First-principles data

We ran RPBE//rev-vdW-DF2 on MoO₂Br₂* → MoO₂Br* + Br* on O-precovered, Si-terminated tetragonal MoSi₂(112) (12.1 O/nm²) (simulation cell of 1.24 nm² in the surface plane) (remark: this method puts whole depositions too far uphill; the surface itself rearranges; the layer rearranges into a higher form than its reference, and a lower one may exist; it may split as it lands; the layer has a lower arrangement that the search missed; may include a further rebuilding of the surface) and found that its reaction energy at infinite separation of the adsorbed species is 0.32 eV.
When Hf(NH)F₃* dissociation into HfF₃* and NH* on the Hf/N-terminated HfN(100) surface is calculated with RPBE//rev-vdW-DF2 (remark: this method puts whole depositions too far uphill), the reaction energy at infinite separation of the adsorbed species is 1.47 eV.
When CH₃CH(CH₃)NCC* dissociation into CH₃CH(CH₃)N* and C2* on the Co/Si-terminated CoSi₂(110) surface is calculated with r²SCAN+rVV10//rev-vdW-DF2 (remark: not checked against measurements), the reaction energy at infinite separation of the adsorbed species is -0.57 eV.
We ran r²SCAN+rVV10//rev-vdW-DF2 on the reaction Rh(CH₂CHCH₂)₂* + O* → Rh(CH₂CHCH₂)* + CH₂CH(CH₂)O* on the Rh(100) surface (remark: this method puts whole depositions too far uphill) and found that its reaction energy at infinite separation of the adsorbed species is 0.70 eV.
When the splitting of surface-bound NiF₂ into surface-bound NiF and one fluorine adatom on the nickel/silicon-terminated (010) face of NiSi (b the shortest axis, c the longest) is calculated with rev-vdW-DF2 (remark: this method puts whole depositions too far uphill), the reaction energy at infinite separation of the adsorbed species is -1.56 eV.
We ran HSE06-D3(BJ)//r²SCAN+rVV10 on the reaction O-H* + O-GaCl2* → (O)2GaCl* + HCl (later ligand exchange; following O-H* + GaCl3 → O-GaCl2* + HCl; the grafted Ga is bonded to one O and one OH of the surface) on SiO₂ (amorphous, OH coverage 4.1 nm⁻²) (periodic cell with a 1.45 nm² cross section) (remark: not checked against measurements; one patch of a glass that a learned potential made; other bonds change too) and found that its energy of reaction including desorption of the gaseous product is 1.85 eV, its ΔE_rxn to the adsorbed products, prior to product desorption is 1.13 eV and its E_des of the gas-phase product is 0.72 eV.
We ran HSE06-D3(BJ)//r²SCAN+rVV10 on the etch step (*Si)2(*SiCl)SiCl + ClF(g) → (*Si)2SiClF + *SiCl2 (ClF breaking the Si-Si dimer bond) on Si(100)-(2×1), with one Cl on each dimer atom (1.18 nm² cell) (remark: not checked against measurements; the molecule's second half may instead land elsewhere or escape) and found that its ΔE (separated reactants → product) is -3.60 eV.
When ring cleavage of surface-bound cyclo[CCCHCHCH] to give the open-chain species CCHCHCHC* on Ir(100) is calculated with optB88-vdW//rev-vdW-DF2 (remark: not checked against measurements), the reaction energy at infinite separation of the adsorbed species is -0.32 eV.
We ran optB88-vdW//rev-vdW-DF2 on CH₃CCHC* dissociation to CH₂CCHC* + H* over Si-terminated HfSi(210) (lattice constants b < c < a) (remark: not checked against measurements) and found that its reaction energy at infinite separation of the adsorbed species is 0.35 eV.
We ran RPBE//r²SCAN+rVV10 on the etch step F(g) → F (on the site's own Ge), with none of the surface's bonds parted (the first reaction of F• near the Ge-Ge back bond of (*Ge)3GeCl) on Ge(111), with one Cl on each top Ge atom (1.25 nm² cell) (remark: not checked against measurements; a state is metallic, and so sensitive to the k-mesh) and found that its ΔE (separated reactants → product) is -2.27 eV.
When the reaction C6H6* → cyclo[CCHCHCHCHCH]* + H* on Si-terminated Mo3Si(110) precovered with 17.7 Si per nm² (simulation cell of 1.35 nm² in the surface plane) is calculated with rev-vdW-DF2 (remark: not checked against measurements; the surface itself rearranges; the layer rearranges into a lower form than its reference; the search may have missed a lower arrangement of the layer), the reaction energy at infinite separation of the adsorbed species is -0.09 eV.
When CH₃CCH* → CH₃CC* + H* on Al/Ru-terminated RuAl(110) is calculated with rev-vdW-DF2 (remark: not checked against measurements), the reaction energy at infinite separation of the adsorbed species is 0.25 eV.